{"compound": "amorphous HfO2 between TiN(001) electrodes", "system": "Hf atom (bonded to 7 O at 2.08 to 2.83 Å; 2.3 Å from the defect's centre; 3.0 Å into the amorphous HfO2 from the electrode's outer plane) at an O vacancy (4.3 Å into the amorphous HfO2 from the electrode's outer plane) in a stack", "method": "r2SCAN ΔSCF", "remark": "atoms' shifts narrowly missed their lab check; one small model of the interface; the stack has a lower, rebuilt form; without the defect, a final state screened by an electron from the metal, up to 1 eV under the poorly screened one; a final state screened by an electron from the metal, up to 1 eV under the poorly screened one; the frozen core made Hf's shifts 21% too large in test molecules", "core-level Hf 4f binding-energy shift (relative to the same atom without the defect) [eV]": -0.27}
{"compound": "monoclinic HfO2", "space_group": "P21/c", "system": "F on O's site next to interstitial H, charge -2, on the O site with 4 Hf at 2.14 to 2.25 Å, atom: Hf with 1 H at 2.02 Å, 6 O at 2.06 to 2.33 Å and 1 F at 2.31 Å, 2.0 Å from the defect", "method": "r2SCAN ΔSCF", "remark": "such values missed their lab check, which had only other elements; the frozen core may make Hf's shifts 10 to 20% too large", "core-level Hf 4f binding-energy shift (relative to the perfect crystal) [eV]": -1.42, "initial-state part of the Hf 4f shift (relative to the perfect crystal) [eV]": -0.66, "final-state (screening) part of the Hf 4f shift (relative to the perfect crystal) [eV]": -0.76}
{"compound": "HfZrO4", "space_group": "Pc", "system": "F on O's site next to a vacancy of Zr, polar orthorhombic phase, Hf and Zr in alternate (001) planes, charge -3, on the O site with 2 Zr at 2.04 to 2.16 Å and 1 Hf at 2.13 Å, atom: Hf with 6 O at 2.02 to 2.26 Å and 1 F at 2.11 Å, 2.1 Å from the defect", "method": "PBEsol ΔSCF on r2SCAN geometries", "remark": "such values missed their lab check, which had only other elements; the frozen core may make Hf's shifts 10 to 20% too large", "core-level Hf 4f binding-energy shift (relative to the perfect crystal) [eV]": -0.16}
{"compound": "a-HfO2 on a-SiO2", "system": "Hf atom (bonded to 1 H at 1.80 Å and 5 O at 2.05 to 2.31 Å; bonded to the added H; 1.0 Å into the amorphous HfO2 from the interface) at interstitial H (charge -1; 0.5 Å into the amorphous SiO2 from the interface) in a stack", "method": "HSE06 ΔSCF", "remark": "atoms' shifts narrowly missed their lab check; one small model of the interface; includes a wider rearrangement of the stack; the frozen core made Hf's shifts 21% too large in test molecules", "core-level Hf 4f binding-energy shift (relative to the mean line inside the amorphous HfO2 without the defect) [eV]": -0.28}